DFT results

Formula  Symmetry  Functional  Volume [Å³/atom]
Ba$_{16}$Cu$_{7}$Hf$_{2}$Te$_{7}$O$_{48}$  P4/mmm, tetragonal  r2SCAN+U  13.7
Hf$_{2}$CuBi$_{2}$  I4/mmm, tetragonal  r2SCAN+rVV10  23.6
Ir$_{5}$Pd$_{2}$  R$\bar{3}$m, rhombohedral  r²SCAN  14.4
Zn$_{4}$Be$_{12}$PoSe$_{15}$  Cm, monoclinic  r2SCANh  18.9
Hg$_{4}$Zr$_{11}$N$_{10}$  R$\bar{3}$m, rhombohedral  r²SCAN  14.1
La$_{2}$NS  R$\bar{3}$m, rhombohedral  PBEsol  21.1
Ca$_{5}$Ni$_{6}$Rh$_{6}$Ga$_{7}$  R$\bar{3}$m, rhombohedral  r²SCAN  16.2
RuGaAl  Fdd2, orthorhombic  HSE06  13.7